Calculated properties

1. CaYRu4 [F-43m]: r²SCAN σ_abs/V for a small spherical nanoparticle in water at λ = 400–700 nm 13 μm²/μm³, σ_abs/V for a small spherical nanoparticle in water at λ = 700–1350 nm 2.6 μm²/μm³
2. knebelite (MnFeSiO4): r2SCAN+U n(O 2p) per atom summed over filled states 5.2, centre of gravity of the occupied O 2p states with respect to the top of the valence band -4.49 eV
3. Ra2MnTaO6 [I4/mmm]: r2SCAN+U shifted to the HSE06 gap ordinary index no at 589 nm (E ⊥ c) 2.28, index of refraction along c at a wavelength of 589 nm 2.10
4. Sc2Fe5AlB2 [P4/mbm]: r²SCAN Drude plasma frequency 3.31 eV, rms band velocity at the Fermi level 3.25 ×10⁵ m/s, product of electrical resistivity ρ and carrier mean free path λ 17.0 ×10⁻¹⁶ Ω m², smallest principal plasma frequency 2.55 eV, maximum Drude plasma frequency 4.44 eV, product of resistivity and electron mean free path along the most favourable axis 10.5 ×10⁻¹⁶ Ω m²
5. Rb4SmTm3Se8 [R-3m]: r2SCAN+rVV10 E(VB) − E(VB−1) 0.00 eV
6. Y2Cu3Si [Fmmm]: r²SCAN average volume per atom 18.4 Å³ per atom
7. Kurrol's salt (NaPO3) [P21/c]: r²SCAN electron density-of-states effective mass 0.52 mₑ, electron effective density of states (Nc) at 300 K 9.5e+18 cm⁻³, energy of the next conduction band above the lowest one 0.94 eV, hole mass 9.5 mₑ, DOS effective mass m*_DOS (holes) 11 mₑ, 300 K effective density of valence-band states NV 8.8e+20 cm⁻³
8. K3La2ScSe6 [C2/m]: r2SCAN+rVV10 shifted to the HSE06 gap refractive index at 589 nm normal to the ab plane 2.32, refractive index for 589 nm light polarised parallel to the b-axis 2.52, refractive index n along [100] at λ = 589 nm 2.52